DFT results

Crystal  Space group  Method  avg. NN distance at the Hf site (4 neighbors) [angstrom]
GeHf2N4  No. 6  DFT (PBEsol)  2.042
Ge3Hf3N8  No. 6  DFT (PBE)  2.025